Calculated properties

At the the learned potential PET-OMATPES, at its own relaxed structure and not DFT's level, Ac4Co2O9 (C222) shows an equilibrium volume predicted by a machine-learned interatomic potential of 13.81 A^3/atom, a ML-potential energy of formation for structures optimised with the same potential of -2.796 eV/atom and a MLIP energy above competing phases (MLIP-relaxed structures) of 92 meV atom⁻¹.

At the DFT (r2SCAN) level, CdTi(BO3)2 (P63/m) shows a K0 of 152 GPa.